DFT results

Compound & Space group & System & Method & Remark & Highest zone-center phonon frequency [cm⁻¹] \\
\hline
Ga$_{2}$NSb & Pmc2$_{1}$ & uniaxial ε_[100] = +2.4%, ε$_{⊥}$ = 0 & PET-OMat-S (machine-learned potential) & without LO-TO splitting & 494 \\